gaseous CuBr / PBE0-D3(BJ) / central-atom-to-ligand Cu-Br distance: 2.176 Å / IAO partial charge of the central Cu atom: 0.55 e / atoms-in-molecules (AIM) charge of the central Cu atom: 0.49 e